Simulation summary

Crystal & System & Method & Remark & Initial-state Ti 2p binding-energy shift caused by the defect (one atom 1.9 Å from the defect's centre, the lower in value of 2 sorts there) [eV] & Initial-state Ti 2p binding-energy shift caused by the defect (one atom 1.9 Å from the defect's centre, the higher in value of 2 sorts there) [eV] & Initial-state Hf 4f binding-energy shift caused by the defect (one atom 2.0 Å from the defect's centre) [eV] & Initial-state O 1s binding-energy shift caused by the defect (one atom 2.4 Å from the defect's centre) [eV] & Initial-state N 1s binding-energy shift caused by the defect (mean over 2 atoms 2.5 Å from the defect's centre) [eV] & Initial-state O 1s binding-energy shift caused by the defect (one atom 2.5 Å from the defect's centre) [eV] \\
\hline
TiN(001)/m-HfO$_2$(010)/TiN(001) stack with 3.7 extra O atoms per nm² & interstitial N (1.7 Å into the monoclinic HfO2(010) from the electrode's outer plane; nearest its centre are N at 0.0 Å, Ti at 1.9 Å and Ti at 1.9 Å) in a stack & PBEsol on r²SCAN geometries & atoms' shifts narrowly missed their lab check; one small model of the interface; includes a wider rearrangement of the stack & -0.18 & 0.02 & -0.88 & -0.39 & -0.26 & -0.12 \\